Calculations on an unsupported (100) thin film of I41/amd anatase TiO2 with a thickness of 8 metal-atom layers (ε∥ = -2% (biaxial), no surface passivation) with r²SCAN+rVV10 (remark: not checked against measurements; these methods wrongly put other TiO2 phases below rutile) yield an energy relative to the bulk rutile (P42/mnm) phase without strain of 275.8 meV per cation and an energy of the equally strained crystal that it was cut from relative to the bulk rutile (P42/mnm) phase without strain of 24.2 meV per cation.